First-principles data

Formula, Symmetry, Theory, "E_mix (ref. HgS and CdS, both P42/mnm) [meV/atom]"
orthorhombic ordered Cd0.75Hg0.25S, "Amm2, no. 38", TM, 2.707